Simulation summary

tetragonal ordered YCu4Al0.5Ga1.5 (P-4m2, No. 115) was studied in SevenNet-l3i5 (machine-learned potential), where its heat of formation equals -0.30 eV/atom.